{"formula": "Se1 Sn2 Te1", "sg": "No. 31", "xc": "LDA", "orientationally averaged effective hole mass (harmonic average) [m0]": 0.206}
{"formula": "scandium antimonide (ScSb)", "sg": "No. 194", "xc": "GGA-PBEsol", "Debye temperature (elastic) [K]": 304.0}